Simulation summary

| compound | case | theory | remark | result |
|---|---|---|---|---|
| α-cristobalite SiO2(101) with 4.9 single silanols per nm² | band of the Mo-O stretch of O bonded to Mo and Si (mixed with the Si-O stretch of O bonded to Mo and Si; one mode per cell) at the reacting site before the step O-MoCl4* + N2H4 → O-MoCl3(NHNH2)* + HCl (earlier: MoCl5 binds at O-H and loses Cl as HCl), 1.6 nm² cell | DFT-PBEsol | - | mean length of the stretching bonds 1.792 Å |
| (001) facet of monoclinic HfO2 hydroxylated to 7.6 bridging OH sites per nm² | band of the antisymmetric Hf-O stretch of O bonded to two Hf and Mo (mixed with the Hf-O stretch of O bonded to two Hf and Mo; antisymmetric Mo-O stretch of O bonded to two Hf and Mo; the lower in wavenumber of 2 such; one mode per cell) at the reacting site after the step O-H* + O-MoO2Cl* → (O)2MoO2* + HCl (earlier: MoO2Cl2 binds at O-H and loses Cl as HCl), cell covering 1.1 square nanometres | DFT-PBEsol | the product may have lower forms | mean length of the stretching bonds 2.068 Å |
| Ru(0001), with a quarter layer of O in hcp hollows (2×2) | band of the Al-C stretch of CH3 bonded to Al (mixed with the rock of CH3 bonded to Al; one mode per cell) at the reacting site after the step AlMe3 → AlMe2* + Me*, cell covering 1.0 square nanometres | DFT-PBEsol | the product may have lower forms | mean length of the stretching bonds 1.949 Å |
| bare Mo(110) | band of the symmetric Mo-C stretch of CH bonded to two C and three Mo (mixed with the Mo-C stretch of C bonded to three C and Mo; one mode per cell) at the reacting site after the step Pt(MeCp)Me3 → Pt(MeCp)Me2* + Me*, 1.1 nm² cell | rev-vdW-DF2 | other bonds also changed, which the equation doesn't show; the product may have lower forms | mean length of the stretching bonds 2.403 Å |
| hydroxylated (111) facet of bixbyite-structured Y2O3 with 3.1 bridged OH groups/nm² | band of the O-H stretch of OH bonded to three Y (one mode per cell) at the reacting site after the step O-H* + MoO2Cl2 → O-MoO2Cl* + HCl, cell covering 1.9 square nanometres | DFT-PBEsol | the product may have lower forms | mean length of the stretching bonds 0.971 Å |
| dimerized Si(100) slab (2×1 reconstruction, one terminal H per dimer atom) | band of the O-C stretch of CH3 bonded to O (mixed with the Si-O stretch of O bonded to C and Si; 2 modes per cell) at the reacting site after the step Si-H* + SiPh(OMe)3 → Si-SiPh(OMe)2* + MeOH, cell covering 1.2 square nanometres | rev-vdW-DF2 | the product may have lower forms | mean length of the stretching bonds 1.429 Å |
| clean (111) surface of iridium | band of the C-H stretch of CH3 bonded to N (the lower in wavenumber of 2 such; 3 modes per cell) at the reacting site after the step Hf(NMe2)4 → Hf(NMe2)3* + NMe2*, cell covering 1.0 square nanometres | DFT-PBEsol | the product may have lower forms | mean length of the stretching bonds 1.119 Å |
| amorphous InGaZnO4 with 6.9 OH per nm² | band of the Ga-O stretch of O bonded to two Ga and two Zn (one mode per cell) at the reacting site before the step O-H* + O-ZnEt* → (O)2Zn* + C2H6 (earlier: ZnEt2 binds at O-H and loses Et as C2H6), 1.2 nm² cell | r2SCAN+rVV10 | one small patch, and a learned potential made the glass | mean length of the stretching bonds 1.942 Å; Cartesian force constant between the bond's two atoms (along the bond) 7.2 eV/Å² |